In experiments on NiSi2 (Fm-3m), the work function is 5.03 eV. Within DFT-PBEsol, the (311) facet of NiSi2 [Fm-3m, No. 225] (thickness t = 4.9 Å) is found to have a vacuum work function of 4.85 eV.
Within TM, the (010) facet of CrIrNi [P21/m, No. 11] (thickness t = 4.2 Å) is found to have a vacuum work function of 5.14 eV.
Within DFT-r2SCAN, the (10-10) facet of Fe2CoNi3 [P-3m1, No. 164] (thickness t = 8.5 Å) is found to have a vacuum work function of 4.54 eV.
Within HSE12s, the (100) surface of Ta4Ru [I4/m] (10.8 Å film) is found to have a vacuum work function of 3.80 eV.
A 2D sheet of NbW2S3Te3 [Cm, No. 8] (2-layer) was studied in rVV10 (remark: doubtful), where its vacuum work function equals 5.01 eV.
Within r2SCAN+rVV10, the (100) facet of Mn4RhCo3 [I4/mmm, No. 139] (thickness t = 4.0 Å) is found to have a vacuum work function of 3.99 eV.
The (001) facet of MgLa2 [Cmcm, No. 63] (thickness t = 11.4 Å) was studied in DFT-HSE06 (remark: doubtful: the cells may differ in a second way, such as a distortion that only some of them made, so their differences needn't come from the stated change), where its vacuum work function equals 3.12 eV.
Within r2SCAN+rVV10, the (110) facet of Zr2Ni2GaSb [I-42d, No. 122] (thickness t = 6.3 Å) is found to have a vacuum work function of 3.97 eV.
Within DFT-HSE06, the (100) surface of Ir4Pt5 [I4/mmm] (8.2 Å film) is found to have a vacuum work function of 5.27 eV.
The (010) surface of Hf2IrPd [Cmcm] (9.6 Å film) was studied in N12, where its vacuum work function equals 3.48 eV.
Zn substituting for Sb in a sheet of SbBO3 (1 in 6) was studied in DFT-PBEsol (remark: doubtful), where its vacuum work function equals 5.87 eV.
A (001)-oriented film of ScVSb (thickness: approx. 13 Å, indexing: ordered cell, substitution: Y for outermost Sc) was studied in AM05, where its vacuum work function equals 2.99 eV.